Q: What does HSE06 give for CsCaZnCl5 (space group C2/c)?
A: The computed min. direct gap is 6.22 eV.